Computed values

## inverse spinel nickel gallate (0 0 1) (P4<sub>1</sub>22), a half layer of Ga termination above NiGaO<sub>4</sub>
r²SCAN+U results
occupied surface-state level above the bulk VBM: 0.58 eV
azimuthally averaged tensile surface stress: 0.0 N/m

## magnesium heptaboride (1 1 0) (Imma), a half layer of Mg termination above 2 B
r2SCAN results
occupied surface-state level above the bulk VBM: 0.51 eV
empty surface state depth below E<sub>C</sub>: 1.04 eV
azimuthally averaged tensile surface stress: 1.1 N/m